Calculated properties

* ordered ZnTe0.2Se0.8 (I-4m2): DFT-r2SCAN volume 23.8 Å³ per atom
* Ni4EuB (P6/mmm): DFT-r2SCAN volume 12.5 Å³ per atom
* LaReO8S (I-4m2): DFT-r2SCAN volume 16.8 Å³ per atom
* MoRe2Te4 (P-1): DFT-PBE volume 26.0 Å³ per atom
* Ru2Ge (Pnma): r2SCAN+rVV10 volume 13.6 Å³ per atom
* AgMg8Gd (C2/m): DFT-r2SCAN volume 22.9 Å³ per atom
* AlPt3Y2 (Immm): DFT-r2SCAN volume 19.5 Å³ per atom
* UCrBa2O6 (Fm-3m): DFT-r2SCAN volume 14.4 Å³ per atom